Calculated properties

When ordered Sc0.4In0.4Ga0.2N (Imm2, no. 44) is calculated with LDA, the calculated smallest direct gap is 1.230 eV.

When Ba2HfPbO6 (P4/mmm, no. 123) (+3% biaxial strain parallel to (001), zero out-of-plane strain) is calculated with PET-MAD-S 1.6+D3(BJ) (machine-learned potential), the lowest optical phonon at the zone centre (negative if imaginary) is 41.64 cm⁻¹.

We ran PET-OMat-S (machine-learned potential) on CoRuSi2 (P4/mmm, no. 123) and found that its elastic constant C44 is 87.87 GPa, its Poisson's ratio (Hill average) is 0.319, its longitudinal speed of sound in a polycrystal is 6.729 km/s, its transverse speed of sound in a polycrystal is 3.471 km/s and its elastic Debye temperature is 508.8 K.

We ran PET-OMAD-S+D3(BJ) (machine-learned potential) on YSc4InN6 (Cm, no. 8) (-1.5% uniaxial strain parallel to [010]) and found that its energy relative to the unstrained cell is 2.888 meV/atom and its uniaxial stress, positive in tension is -5.455 GPa.